{"compound": "ordered Cs0.75Rb0.25Cl", "space_group": "Cmmm", "system": "+2% (001) biaxial strain, out-of-plane dimension fixed", "method": "HSE06@PBE", "theoretical smallest direct gap [eV]": 6.016}
{"compound": "HfSnO4", "space_group": "R-3m", "system": "at a pressure of 20 GPa", "method": "HSE06@PBE", "theoretical smallest direct gap [eV]": 4.818}
{"compound": "Cs2S", "space_group": "P42/mnm", "method": "PBE0@PBE", "theoretical smallest direct gap [eV]": 2.797}
{"compound": "ordered GaP0.5As0.5", "space_group": "Cm", "system": "-3% equibiaxial strain in (100)", "method": "HSE06@PBE", "theoretical smallest direct gap [eV]": 1.883, "experiment": "GaP0.5As0.5 (alloy, F-43m): smallest direct gap 2.04 eV (polycrystal, 1e+17 carriers per cm³, 300 K, electroreflectance)"}